DFT results

Ca2RuH6 (Fm-3m) / HSE / volume 10.3 Å³/atom
Mg2BN2Br, (010)-cut slab, about 10 Å thick, with phosphorus in place of the outermost boron / r²SCAN / electron affinity 2.72 eV
Cs2In2As2S, (110)-cut slab, roughly 12 angstroms thick, using the ordered phase's crystallographic axes / GGA-PBEsol / calculated smallest direct gap 1.145 eV
Zr5P2S4 (R-3m), neutral vacant Zr site (site 2 of 3), 33-atom simulation cell, with respect to the elemental phases / rVV10 / formation energy 1.80 eV